Simulation summary

Calculations on an O atom (of a hydroxyl; neighbours In at 2.17 Å (which has 6 O), In at 2.19 Å (3 O); H at 1.048 Å; 1.05 Å from the defect) at interstitial H (charge -1; as a hydroxyl; nearest metals Ga at 2.2 Å, In at 2.6 Å, In at 2.6 Å, Zn at 2.9 Å and In at 3.4 Å) in amorphous InGaZnO4 (cooled at 270 K/ps) with LAK on r2SCAN geometries (remark: such values missed their lab check; a learned potential made the glass; it may ionize in a larger cell; metals trap two of the electrons, and in HSE06 such forms are almost never as stable as charge +1) yield a NQCC C_Q for ¹⁷O of 3.51 MHz and an asymmetry parameter η of the electric field gradient tensor of 0.84.

With HSE06 on r2SCAN geometries, we obtain for an O atom (bonded to 1 In and 2 Ga; 3.04 Å from the defect) at interstitial H (charge -1; as a hydroxyl; nearest metals Ga at 2.4 Å, Zn at 2.6 Å, In at 2.8 Å, In at 2.9 Å and Ga at 3.2 Å) in amorphous indium gallium zinc oxide with an atomic ratio of In:Ga:Zn = 1:4:1 (remark: such values missed their lab check; a learned potential made the glass; metals trap two of the electrons, and in HSE06 such forms are almost never as stable as charge +1) a NQCC C_Q for ¹⁷O of 5.91 MHz.